Q: What does PET-OMat-S (machine-learned potential) give for Nb3Mo2CrN6 [C2/m] (remark: not the ground state)?
A: The formation energy is -0.7 eV per atom.

Task: estimate the rMS-RPBEl result for Ti2Rh2ZnCu [C2/m] (remark: doubtful: it includes the strain energy of another functional's geometry).
Answer: formation energy -0.5 eV per atom

Q: What does r²SCAN give for La3Co2Ga3 [C2/m]?
A: The formation energy is -0.5 eV per atom.

Task: estimate the PET-MAD-S 1.6 (machine-learned potential) result for PdBiAs [P213].
Answer: formation energy -0.2 eV per atom

Task: estimate the GGA-PBEsol result for MgScGa [P-62m].
Answer: formation energy -0.4 eV per atom

Q: What does SCAN+rVV10 give for AlSnS2 [R-3m] (remark: doubtful: it includes the strain energy of another functional's geometry)?
A: The formation energy is -0.9 eV per atom.

Q: What does MACE-MPA-0 (machine-learned potential) give for Y5Bi4Sb [Immm]?
A: The formation energy is -1.0 eV per atom.

Task: estimate the LDA result for Mg3InO [Pm-3m].
Answer: formation energy -1.1 eV per atom

Q: What does r²SCAN give for Sn4SeSTe2 [Pm]?
A: The formation energy is -0.3 eV per atom.

Q: What does r2SCAN+D3(BJ) give for a free-standing 2D crystal of AuBi2F12 [P-1] (1L)?
A: The formation energy is -1.7 eV per atom.

Task: estimate the r²SCAN result for Na4LiSbO5 [Cm].
Answer: formation energy -1.8 eV per atom

Task: estimate the PET-OMat-S (machine-learned potential) result for Ba2Ir2AlIn7 [P2/m].
Answer: formation energy -0.4 eV per atom